Calculated properties

## B substituting for Si at the coincidence interface of tetragonal MoSi2(110) with Ti-terminated TiN(111), substituting on the most compressed Si site, one solute atom per 0.71 nm², matched at 4:9 surface cells, rotated by 0.1°, TiN strained by 0.9% and 0.6%
r²SCAN results
remark: not checked against measurements; an idealized interface, with no sites tried inside the TiN
bulk-to-segregation-site energy difference for the solute, substitutional in bulk MoSi2 as reference (negative = exothermic segregation): -0.96 eV

## Cu substituting for Mo at the (211) twin boundary in C11b MoSi2, one solute atom per 0.85 nm²
PBEsol results
remark: not checked against measurements
segregation energy at the most stable site, relative to a substitutional site in bulk MoSi2 (negative = favorable segregation): -0.97 eV

## S substituting for Mo at the metastable form of the coincidence interface of tetragonal MoSi2(110) with O-terminated α-quartz SiO2(0001), substituting for Mo 0.4 Å from the interface plane, one solute atom per 1.59 nm², matched at 9:7 surface cells, rotated by 19°, SiO2 strained by 4.4% and 4%
r²SCAN results
remark: not checked against measurements; an idealized interface, with no sites tried inside the SiO2; the partner has distorted; the clean interface may be only metastable; the host has moments that may be an artifact; the solute relaxes over 1 Å off that site
bulk-to-segregation-site energy difference for the solute, substitutional in bulk MoSi2 as reference (negative = exothermic segregation): -6.80 eV

## B substituting for Si at the coincidence interface of tetragonal MoSi2(110) with β-Si3N4(0001), interfacial solute density of one atom per 0.53 nm², 3:1 surface cells in coincidence at 29.9°, Si3N4 side strained by 3.1% and 2.8%
RPBE results
remark: not checked against measurements; an idealized interface, with no sites tried inside the Si3N4; the solute relaxes over 1 Å off that site
segregation energy at the most stable site, relative to a substitutional site in bulk MoSi2 (negative = favorable segregation): -0.84 eV

## Si on the Mo site at the coincidence interface between tetragonal MoSi2(110) and Ta-terminated TaN(0001) in the WC structure, substituting on the most open Mo site, one antisite atom per 0.71 nm², matched at 4:9 surface cells, rotated by 0.1°, TaN strained by 2.8% and 2.5%
r²SCAN results
remark: not checked against measurements; an idealized interface, with no sites tried inside the TaN
bulk-to-segregation-site energy difference for the solute, substitutional in bulk MoSi2 as reference (negative = exothermic segregation): -4.16 eV

## Mo substituting for Si at the coincidence interface of tetragonal MoSi2(110) with Ti(0001), area per antisite 0.71 nm², commensurate at 4:9 surface cells, twist angle of 0.1°, in-plane strains of 2.8% and 2.5% in Ti
PBEsol results
remark: not checked against measurements; an idealized interface, with no sites tried inside the Ti; a lower, rearranged form isn't counted
segregation energy at the most stable site, relative to a substitutional site in bulk MoSi2 (negative = favorable segregation): -2.35 eV

## Si substituting for Mo at the coincidence interface of tetragonal MoSi2(110) with bcc Ta(110), area per antisite 1.06 nm², commensurate at 3:7 surface cells, twist angle of 24.7°, in-plane strains of 1.4% and -3.1% in Ta
RPBE results
remark: not checked against measurements; an idealized interface, with no sites tried inside the Ta
segregation energy at the most stable site, relative to a substitutional site in bulk MoSi2 (negative = favorable segregation): -3.06 eV

## Cl substituting for Si at the coincidence interface of tetragonal MoSi2(110) with Si-terminated 3C-SiC(111), solute on an Si site 0.7 Å from the interface, one per 0.71 nm², 4:9 cell match, 0.1° rotation, SiC strain -2% and -2.3%
r²SCAN results
remark: not checked against measurements; an idealized interface, with no sites tried inside the SiC
bulk-to-segregation-site energy difference for the solute, substitutional in bulk MoSi2 as reference (negative = exothermic segregation): -1.89 eV